With r²SCAN with semicore states, we obtain for an O atom (bonded to 2 Ga and 1 Zn at 1.80 to 1.99 Å) in amorphous indium gallium zinc oxide with an atomic ratio of In:Ga:Zn = 1:4:1 (no defects, quench #1) (remark: such values missed their lab check; a learned potential made the glass) a ¹⁷O quadrupole coupling constant (C_Q) of 4.79 MHz.

With LAK on r²SCAN geometries, we obtain for an O atom (bonded to 3 In and 1 Ga; 3.10 Å from the defect) at an O vacancy holding one H (charge +1; as H on metal; the missing O was bonded to 1 In, 1 Ga and 1 Zn; nearest metals Zn at 1.9 Å, In at 2.2 Å, Zn at 2.7 Å, Ga at 2.9 Å and In at 3.2 Å) in InGaZnO4 (amorphous, low density, 5.24 g/cm³) (remark: such values missed their lab check; a learned potential made the glass) a ¹⁷O quadrupole coupling constant (C_Q) of -3.40 MHz.

With HSE06 on r²SCAN geometries, we obtain for an O atom (bonded to 3 Ga at 1.86 to 1.89 Å) in a-GaZnO (Ga:Zn = 1:1) (no defects, quench #1) (remark: such values missed their lab check; a learned potential made the glass) a ¹⁷O quadrupole coupling constant (C_Q) of 5.64 MHz.

Calculations on an O atom (bonded to 2 In and 2 Zn; 2.44 Å from the defect) at interstitial H (charge -1; as H on metal; nearest metals Zn at 1.7 Å, In at 1.7 Å, Zn at 2.5 Å, In at 3.1 Å and In at 3.3 Å) in amorphous In-Ga-Zn oxide (In:Ga:Zn = 5:1:3) with HSE06 on r²SCAN geometries (remark: such values missed their lab check; a learned potential made the glass; usually not the lowest form at this charge) yield a ¹⁷O quadrupole coupling constant (C_Q) of 2.66 MHz.

Calculations on an O atom (bonded to 3 Zn; 2.91 Å from the defect) at an O vacancy holding one H (charge -1; as H on metal; the missing O was bonded to 4 Zn; nearest metals Zn at 1.3 Å, Zn at 1.7 Å, Zn at 1.7 Å, Zn at 2.8 Å and In at 3.3 Å) in a-InZnO (In:Zn = 1:3) with LAK on r²SCAN geometries (remark: such values missed their lab check; a learned potential made the glass; it may ionize in a larger cell; metals trap two of the electrons, and in HSE06 such forms are almost never as stable as charge +1; includes a lasting rearrangement of the glass) yield a ¹⁷O quadrupole coupling constant (C_Q) of -2.59 MHz.

With HSE06 on r²SCAN geometries, we obtain for an O atom (bonded to 3 Ga; 3.73 Å from the defect) at interstitial H (charge +1; as a hydroxyl; nearest metals Ga at 2.4 Å, Ga at 2.4 Å, Ga at 2.7 Å, Ga at 2.7 Å and Ga at 2.7 Å) in amorphous Ga2O3 (remark: such values missed their lab check; a learned potential made the glass) a ¹⁷O quadrupole coupling constant (C_Q) of 5.40 MHz.

Calculations on an O atom (bonded to 2 Ga and 1 Zn; 3.49 Å from the defect) at interstitial H (charge -1; as H on metal; nearest metals Zn at 1.7 Å, Zn at 1.7 Å, Ga at 2.8 Å, Ga at 3.0 Å and Ga at 3.4 Å) in amorphous indium gallium zinc oxide with an atomic ratio of In:Ga:Zn = 1:3:2 with DFT (r2SCAN) (remark: such values missed their lab check; a learned potential made the glass; usually not the lowest form at this charge) yield a ¹⁷O quadrupole coupling constant (C_Q) of 6.39 MHz and an EFG asymmetry parameter η of 0.60.

With HSE06 on r²SCAN geometries, we obtain for an O atom (bonded to 4 In; 3.99 Å from the defect) at interstitial H (charge +1; as a hydroxyl; nearest metals In at 2.6 Å, In at 2.7 Å, In at 2.9 Å, In at 3.0 Å and In at 3.2 Å) in a-InZnO (In:Zn = 5:1) (remark: such values missed their lab check; a learned potential made the glass) a ¹⁷O quadrupole coupling constant (C_Q) of 2.58 MHz.

With LAK on r²SCAN geometries, we obtain for an O atom (bonded to 3 In and 1 Ga; 3.42 Å from the defect) at an O vacancy (charge 0; the missing O was bonded to 3 In; nearest metals In at 1.7 Å, In at 1.9 Å, In at 2.3 Å, In at 3.1 Å and Ga at 3.3 Å) in amorphous In-Ga-Zn oxide (In:Ga:Zn = 2:1:1) (remark: such values missed their lab check; a learned potential made the glass) a ¹⁷O quadrupole coupling constant (C_Q) of -1.46 MHz.

Calculations on an O atom (bonded to 1 In and 3 Zn at 1.93 to 2.18 Å) (the higher in coupling of 2 such) in a-InZnO (In:Zn = 1:1) (no defects, quench #2) with DFT (r2SCAN) (remark: such values missed their lab check; a learned potential made the glass; the sign means little, as η is near 1) yield a ¹⁷O quadrupole coupling constant (C_Q) of -1.97 MHz and an EFG asymmetry parameter η of 0.94.

With r²SCAN with semicore states, we obtain for an O atom (bonded to 3 In at 2.06 to 2.14 Å) in a-InGaO (In:Ga = 3:1) (no defects, quench #2) (remark: such values missed their lab check; a learned potential made the glass) a ¹⁷O quadrupole coupling constant (C_Q) of -3.02 MHz.

Calculations on an O atom (bonded to 4 In; 3.93 Å from the defect) at an O vacancy (charge 0; the missing O was bonded to 3 In; nearest metals In at 1.7 Å, In at 1.8 Å, In at 2.2 Å, In at 3.2 Å and Ga at 3.6 Å) in amorphous In-Ga-Zn oxide (In:Ga:Zn = 3:1:1) with DFT (r2SCAN) (remark: such values missed their lab check; a learned potential made the glass) yield a ¹⁷O quadrupole coupling constant (C_Q) of 2.59 MHz and an EFG asymmetry parameter η of 0.39.

Calculations on an O atom (bonded to 1 In, 1 Ga and 1 Zn; 2.97 Å from the defect) at an O vacancy holding one H (charge +1; as H on metal; the missing O was bonded to 1 In, 1 Ga and 1 Zn; nearest metals Ga at 1.9 Å, Zn at 2.3 Å, In at 2.6 Å, Zn at 3.0 Å and In at 3.5 Å) in amorphous indium gallium zinc oxide with an atomic ratio of In:Ga:Zn = 4:2:3 with LAK on r²SCAN geometries (remark: such values missed their lab check; a learned potential made the glass) yield a ¹⁷O quadrupole coupling constant (C_Q) of -3.03 MHz.

Calculations on an O atom (bonded to 2 In and 1 Ga; 3.32 Å from the defect) at interstitial H (charge +1; as a hydroxyl; nearest metals Zn at 2.4 Å, In at 2.5 Å, Ga at 2.6 Å, Ga at 2.9 Å and In at 2.9 Å) in amorphous indium gallium zinc oxide with an atomic ratio of In:Ga:Zn = 3:1:2 with LAK on r²SCAN geometries (remark: such values missed their lab check; a learned potential made the glass; includes a lasting rearrangement of the glass) yield a ¹⁷O quadrupole coupling constant (C_Q) of 4.40 MHz.

With DFT (r2SCAN), we obtain for an O atom (bonded to 2 In and 2 Zn; 3.30 Å from the defect) at interstitial H (charge -1; as a hydroxyl; nearest metals In at 2.6 Å, Zn at 2.7 Å, In at 2.8 Å, Zn at 2.8 Å and Zn at 2.9 Å) in a-InZnO (In:Zn = 1:2) (remark: such values missed their lab check; a learned potential made the glass; metals trap two of the electrons, and in HSE06 such forms are almost never as stable as charge +1; includes a lasting rearrangement of the glass) a ¹⁷O quadrupole coupling constant (C_Q) of 1.54 MHz and an EFG asymmetry parameter η of 0.60.

Calculations on an O atom (bonded to 1 In, 1 Ga and 1 Zn; 2.86 Å from the defect) at interstitial H (charge +1; as a hydroxyl; nearest metals Zn at 2.3 Å, Zn at 2.5 Å, Ga at 2.5 Å, In at 2.9 Å and Ga at 3.0 Å) in amorphous indium gallium zinc oxide with an atomic ratio of In:Ga:Zn = 1:1:2 with LAK on r²SCAN geometries (remark: such values missed their lab check; a learned potential made the glass) yield a ¹⁷O quadrupole coupling constant (C_Q) of 5.28 MHz.

With LAK on r²SCAN geometries, we obtain for an O atom (bonded to 1 Ga and 2 Zn; 2.95 Å from the defect) at an O vacancy holding one H (charge -1; as H on metal; the missing O was bonded to 2 In, 1 Ga and 1 Zn; nearest metals In at 2.1 Å, Zn at 2.1 Å, Ga at 2.1 Å, In at 2.2 Å and Zn at 3.3 Å) in amorphous indium gallium zinc oxide with an atomic ratio of In:Ga:Zn = 2:1:3 (remark: such values missed their lab check; a learned potential made the glass; metals trap two of the electrons, and in HSE06 such forms are almost never as stable as charge +1; includes a lasting rearrangement of the glass) a ¹⁷O quadrupole coupling constant (C_Q) of 2.19 MHz.

With DFT (r2SCAN), we obtain for an O atom (bonded to 2 Ga and 1 Zn; to 3 Ga and 1 Zn without the defect; 2.33 Å from the defect) at an O vacancy holding one H (charge -1; as H on metal; the missing O was bonded to 2 Ga and 2 Zn; nearest metals Ga at 1.4 Å, Ga at 1.7 Å, Ga at 2.1 Å, Ga at 3.0 Å and Ga at 3.6 Å) in a-GaZnO (Ga:Zn = 5:1) (remark: such values missed their lab check; a learned potential made the glass; metals trap two of the electrons, and in HSE06 such forms are almost never as stable as charge +1) a ¹⁷O quadrupole coupling constant (C_Q) of 5.22 MHz and an EFG asymmetry parameter η of 0.53.

Calculations on an O atom (bonded to 2 In and 2 Zn; 3.96 Å from the defect) at an O vacancy (charge 0; the missing O was bonded to 1 In, 2 Ga and 1 Zn; nearest metals Ga at 1.6 Å, In at 1.7 Å, Ga at 2.5 Å, Zn at 2.6 Å and In at 3.8 Å) in amorphous indium gallium zinc oxide with an atomic ratio of In:Ga:Zn = 1:2:1 with HSE06 on r²SCAN geometries (remark: such values missed their lab check; a learned potential made the glass) yield a ¹⁷O quadrupole coupling constant (C_Q) of -2.25 MHz.

With r²SCAN with semicore states, we obtain for an O atom (bonded to 3 In at 2.06 to 2.14 Å) in amorphous indium gallium zinc oxide with an atomic ratio of In:Ga:Zn = 2:2:1 (no defects, quench #1) (remark: such values missed their lab check; a learned potential made the glass) a ¹⁷O quadrupole coupling constant (C_Q) of 5.07 MHz.

Calculations on an O atom (bonded to 3 Ga; 2.64 Å from the defect) at interstitial H (charge +1; as a hydroxyl; nearest metals Ga at 2.3 Å, In at 2.5 Å, In at 2.5 Å, Ga at 2.7 Å and Ga at 2.9 Å) in a-InGaO (In:Ga = 1:2) with HSE06 on r²SCAN geometries (remark: such values missed their lab check; a learned potential made the glass) yield a ¹⁷O quadrupole coupling constant (C_Q) of 5.33 MHz.

Calculations on an O atom (bonded to 1 In and 3 Ga at 1.91 to 2.37 Å) in amorphous In-Ga oxide (In:Ga = 1:5) (defect-free, quenched sample 1) with HSE06 on r²SCAN geometries (remark: such values missed their lab check; a learned potential made the glass) yield a ¹⁷O quadrupole coupling constant (C_Q) of -1.59 MHz.

Calculations on an O atom (bonded to 3 In and 1 Zn; 3.32 Å from the defect) at an O vacancy holding one H (charge +1; as H on metal; the missing O was bonded to 2 In and 2 Zn; nearest metals Zn at 2.0 Å, In at 2.3 Å, Zn at 2.4 Å, In at 2.5 Å and Zn at 2.9 Å) in amorphous indium gallium zinc oxide with an atomic ratio of In:Ga:Zn = 5:1:6 with HSE06 on r²SCAN geometries (remark: such values missed their lab check; a learned potential made the glass) yield a ¹⁷O quadrupole coupling constant (C_Q) of -2.34 MHz.

With LAK on r²SCAN geometries, we obtain for an O atom (bonded to 1 In, 1 Ga and 1 Zn; to 1 In, 1 Ga and 2 Zn without the defect; 2.60 Å from the defect) at interstitial H (charge -1; as a hydroxyl; nearest metals Zn at 2.2 Å, Zn at 2.4 Å, Zn at 2.4 Å, Ga at 2.6 Å and In at 2.9 Å) in amorphous indium gallium zinc oxide with an atomic ratio of In:Ga:Zn = 1:1:4 (remark: such values missed their lab check; a learned potential made the glass; it may ionize in a larger cell; metals trap two of the electrons, and in HSE06 such forms are almost never as stable as charge +1) a ¹⁷O quadrupole coupling constant (C_Q) of 4.12 MHz.

Calculations on an O atom (bonded to 2 In, 1 Ga and 1 Zn; 2.43 Å from the defect) at an O vacancy (charge +2; the missing O was bonded to 3 In and 1 Ga; nearest metals Ga at 2.1 Å, In at 2.3 Å, In at 2.4 Å, In at 2.8 Å and Zn at 2.9 Å) in amorphous indium gallium zinc oxide with an atomic ratio of In:Ga:Zn = 3:2:1 with DFT (r2SCAN) (remark: such values missed their lab check; a learned potential made the glass; includes a lasting rearrangement of the glass; the sign means little, as η is near 1) yield a ¹⁷O quadrupole coupling constant (C_Q) of 2.99 MHz and an EFG asymmetry parameter η of 0.97.